Simulation summary

formula	space group	functional	result
Ba2CoPO6	Fm-3m	r²SCAN	net magnetization 0.40 μB per atom
In6AlP2Sb5	#160	PET-MAD-S 1.6 (machine-learned potential)	formation energy per atom -0.24 eV atom⁻¹